Computed values

formula & space group & system & functional & remark & result \\
\hline
In vacancy near the interface of pseudomorphic In$_{0.5}$Ga$_{0.5}$As on InP(001) & - & 5.1 Å into the In0.5Ga0.5As from interface 1, at a site bonded to 4 As, Fermi level at the VBM of In0.5Ga0.5As, against tetragonal In & HSE06 hybrid DFT & one site in one model; a hybrid's energy for a metal is a doubtful reference; not checked against measurements & formation energy (charge -1) 3.95 eV; formation energy (charge -2) 4.29 eV; formation energy (charge -3) 4.87 eV \\
the transition state in the aqueous cleavage of the Ti-N bond of TiF3-NH2 (a cluster model of the oxidised surface of a nitride of Ti) by OH⁻ & - & 3 further explicit waters, etchant at 1 mol/L, hydrolysis; at this point: Ti-N breaks & B3LYP-D4/C-PCM & - & Ti-N distance (bond to the leaving group) 2.937 Å; magnitude of the imaginary frequency 152 cm-1 \\
monolayer WS$_{2}$ capped with amorphous HfO$_{2}$ & - & O atom (bonded to 1 H at 0.96 Å and 3 Hf at 2.22 to 2.33 Å; bonded to the added H; 6.0 Å into the amorphous HfO2 from the interface) at interstitial H (charge +1; 5.8 Å into the amorphous HfO2 from the interface) in a stack & r2SCAN ΔSCF on HSE06+D3(BJ) geometries & atoms' shifts narrowly missed their lab check; one small model of the interface & core-level O 1s binding-energy shift (relative to the mean line inside the amorphous HfO2 without the defect) 1.92 eV \\
Nb_5 on single-layer MoTe$_{2}$ & - & adsorbed without reacting with the surface & rev-vdW-DF2 & the same calculation in r2SCAN+rVV10 missed its lab check; the flat form isn't level & energy of the heaped or upright form less the flat-lying form -1.44 eV \\
O$_{3}$ on CH$_{2}$CHCH$_{2}$-precovered Ir(211) (1.8 CH$_{2}$CHCH$_{2}$/nm²) & - & slab cell with a surface area of 1.09 nm² & RPBE//rev-vdW-DF2 & the same calculation in rev-vdW-DF2 missed its lab check on clean surfaces; a stray imaginary mode, so a lower structure may lie near; an adsorbed state may be short-lived; it may split as it lands & adsorption energy (negative if bound) -2.78 eV \\
third intermediate in the aqueous cleavage of the Si-B bond of SiF3-BH3⁻ (a cluster model of boron-doped silicon) by OH⁻ & - & 3 further explicit waters, etchant at 1 mol/L, associative path; at this point: adduct & B3LYP-D4/C-PCM & continuum solvation is poor at so high a charge & Si-B distance (bond to the leaving group) 2.265 Å; Si-O distance (new bond) 1.612 Å; angle between the new bond and the bond to the leaving group 127 degrees \\
MgZn3Se4 & P-43m & Bi on Mg's site, an ordered alloy, in the growth that favours it most, with chemical potentials relative to the elements of 0 eV for Bi and -2.23 eV for Mg & r2SCAN with HSE06 band edges & not checked against measurements & formation energy with Fermi level at valence band top (charge +1) -0.26 eV; formation energy with Fermi level at valence band top (charge -1) 4.69 eV; formation energy with Fermi level at valence band top (charge -2) 8.00 eV; formation energy with Fermi level in mid gap 1.06 eV \\
InAl$_{3}$As$_{4}$ & P$\bar{4}$3m & point defect $\mathrm{Ti_{Al}}$, chemically ordered alloy & DD-RSH-CAM & this method missed its lab check & highest stable charge 1 e; lowest stable charge -1 e \\
SiO$_{2}$ on a Si(001) substrate (model #2) & - & Si dangling bond (backed by three Si, a model of the Pb1 centre) near the interface, 1.1 Å into the Si from interface 2, total charge 0, reaction: Si• + H2O → Si-OH + H & HISS & one path at one site in one model; the released atom ends up bonded, not free; not checked against measurements & forward barrier 1.08 eV; reverse barrier 0.89 eV; reaction energy (final less initial state) 0.19 eV \\
paratellurite (tellurium(IV) oxide) & - & point defect $\mathrm{Pd_{i}}$ & HSE06 hybrid DFT & a lower state may be missing; less sure for a partly filled d or f shell; a charge may not be stable; the host's gap may be too narrow; this method missed its lab check & transition level above valence band (+4/+2) 0.19 eV; transition level below conduction band (+4/+2) 4.01 eV \\
fluorinated rutile SnO$_{2}$(110) slab with 9.3 surface F per nm² & - & reaction Sn(OCH3)2* + F* + CH3OH(g) → Sn(OCH3)3* + HF(g) at a top Sn atom (originally bonded to 5 O and 1 F), 1.29 nm² slab cell & HSE06-D3(BJ)//r2SCAN+rVV10 & not checked against measurements; a state may be metastable; sensitive to the slab's thickness; the last uptake includes an O atom's return to its site & reaction energy of the ligand's uptake 1.32 eV \\
rhombohedral yttrium oxide fluoride & R$\bar{3}$m & point defect $\mathrm{Cr_{i}}$, dopant-favourable growth limit, μ_Cr − μ_Cr(elemental) = 0 eV & r2SCAN with HSE06 band edges & a lower state may be missing; an unsure finite-size correction; not checked against measurements & formation energy with Fermi level at valence band top (charge +5) -7.00 eV; formation energy with Fermi level at valence band top (charge +4) -6.92 eV; formation energy with Fermi level at valence band top (charge +3) -6.36 eV \\
reaction dmap* → CH3N(CH3)CH2C(CH3)O* + H* on Al/Ni-terminated NiAl(110) precovered with 2.4 dmap per nm² & - & 1.64 nm² cell, dmap: 1-dimethylamino-2-propoxide & r2SCAN+rVV10//rev-vdW-DF2 & not checked against measurements; the layer rearranges into a higher form than its reference, and a lower one may exist; the layer rearranges into a lower form than its reference; the layer has a lower arrangement that the search missed & reaction energy (each species adsorbed separately) 0.51 eV \\
amorphous InGaZnO4 & - & O atom (bonded to 1 In and 2 Ga; 3.76 Å from the defect) at an O vacancy with one H 2.7 Å away (charge -1; as H on metal; the missing O was bonded to 1 In and 2 Zn; the metals nearest to the vacant site are Zn at 1.2 Å, Zn at 1.8 Å, In at 2.3 Å, Ga at 2.9 Å and Ga at 2.9 Å) & r2SCAN meta-GGA & not checked against measurements; a learned potential made the glass; metals trap two of the electrons, and in HSE06 such forms are almost never as stable as charge +1; without the cell's charged background, about 0.2 eV higher per unit of positive charge; with the core hole its sign may differ & initial-state O 1s binding-energy shift (relative to its element's mean in the defect-free film) -0.14 eV; initial-state O 1s binding-energy shift (relative to the same atom without the defect) -0.01 eV \\
amorphous In-Zn-O with In:Zn = 5:1 & - & O atom (bonded to 4 In; 2.45 Å from the defect) at an O vacancy (charge +2; the missing O was bonded to 3 In and 1 Zn; nearest metals Zn at 2.1 Å, In at 2.4 Å, In at 2.5 Å, In at 2.6 Å and In at 3.1 Å) & HSE06 on r2SCAN geometries & such values missed their lab check; a learned potential made the glass & quadrupole coupling C_Q of ¹⁷O -1.01 MHz \\
1T-HfS$_{2}$-monolayer-supported Nb4 cluster & - & best structure from the search, no reaction with the substrate & HSE06+D3(BJ)//r2SCAN+rVV10 & the same calculation in r2SCAN+rVV10 missed its lab check; rests on an intact structure that is metastable against reacting with the surface; the program warned about an electronic state & binding energy per atom against isolated adatoms (positive if bound) 0.23 eV; binding energy per atom against free atoms (positive if bound) 4.91 eV; energy to split into adsorbed clusters of 2 and 2 atoms 1.08 eV \\
BOC(CH$_{3}$)(CHC(CH$_{3}$)(O))(a) fragmentation to acac(a) + B(a) on (111)-oriented platinum & - & acac: acetylacetonate & r2SCAN+rVV10//rev-vdW-DF2 & the same calculation in rev-vdW-DF2 missed its lab check & activation barrier from the adsorbed reactant 1.76 eV \\
cobalt monosilicide (CoSi) & P2$_{1}$3 & V_Co–P complex, P with 6 Co and 4 Si neighbors, one Si leaving its site to form the antisite Si_Co, incl. vacancy formation, μ_P from P2(g), μ_Co from pure Co & PBEsol on rescaled r2SCAN geometries & not checked against measurements & solution energy (without zero-point energy) 2.44 eV; solution energy (with zero-point energy from r2SCAN) 2.48 eV \\
diamond-cubic germanium & - & point defect $\mathrm{Nb_{Ge}}$, relaxed off-site Nb, interstitial–vacancy-like configuration, defect charge +1 & DFT (PBEsol) & rough, as its electronic state depends on the k-points; the host's gap nearly or wholly closes in this functional; rough, as an atom is too loosely held to be harmonic; the force constants are rough; sensitive to a small gap between the defect's levels & on-site force constant of Nb (softest direction) 11.1 eV/Å²; on-site force constant of Nb (intermediate direction) 13.3 eV/Å²; on-site force constant of Nb (stiffest direction) 14.8 eV/Å² \\
hydroxylated α-cristobalite SiO$_{2}$(101) (single silanols, 4.9 OH/nm²) & - & N atom (in C8H23N4Ta; bonded to 2 C and Ta; accepting an H bond from O; one of 3 alike) of the adsorbed product of the step O-Ta(NMe2)4* + H → O-Ta(NMe2)3(NMeCH2)* + H2 (earlier: Ta(NMe2)5 binds at O-H and loses NMe2 as HNMe2), areal coverage of 0.61 per square nanometer & r2SCAN ΔSCF on r2SCAN+rVV10 geometries & not checked against measurements; the product may have lower forms & core-level N 1s binding-energy shift (relative to N bonded to 2 C and Ta in gaseous Ta(NMe2)5, a mean over 5 such atoms) 0.63 eV; initial-state part of the N 1s shift (relative to N bonded to 2 C and Ta in gaseous Ta(NMe2)5, a mean over 5 such atoms) 1.16 eV; final-state (screening) part of the N 1s shift (relative to N bonded to 2 C and Ta in gaseous Ta(NMe2)5, a mean over 5 such atoms) -0.53 eV \\
nitrogen vacancy near the Si$_{2}$N$_{2}$O/Si(001) interface & - & 0.2 Å from interface 1 into the Si, bonded to 3 Si atoms & HISS & one site in one model; shallow levels aren't counted; the defect moves or rebonds away from this site & stable charge with the Fermi level at the VBM of Si 1 e; stable charge with the Fermi level at the CBM of Si -1 e \\
MoI$_{4}$ adsorbate on the Si termination of Mo$_{3}$Si(110) with an existing CH$_{3}$ adlayer (7.4 CH$_{3}$ nm⁻²) & - & slab cell with a surface area of 1.35 nm² & r2SCAN+rVV10//rev-vdW-DF2 & the same calculation in rev-vdW-DF2 missed its lab check on clean surfaces; the layer has a lower arrangement that the search missed & adsorption energy (negative if bound) -0.60 eV \\
amorphous In-Ga-Zn oxide (In:Ga:Zn = 2:3:1) & - & O atom (bonded to 1 In and 2 Ga; 3.82 Å from the defect) at an O vacancy (charge +2; the missing O was bonded to 1 In and 2 Ga; nearest metals In at 2.0 Å, Ga at 2.3 Å, Ga at 2.5 Å, Ga at 3.5 Å and Ga at 3.7 Å) & HSE06 on r2SCAN geometries & such values missed their lab check; a learned potential made the glass; includes a lasting rearrangement of the glass & quadrupole coupling C_Q of ¹⁷O 4.92 MHz \\
amorphous Ga-Zn-O with Ga:Zn = 1:2 & - & Ga atom (bonded to 5 O at 1.86 to 2.04 Å), defect-free, melt-quenched sample 6 & LAK on r2SCAN geometries & such values missed their lab check; a learned potential made the glass; the sign means little, as η is near 1 & quadrupole coupling C_Q of ⁷¹Ga -8.3 MHz \\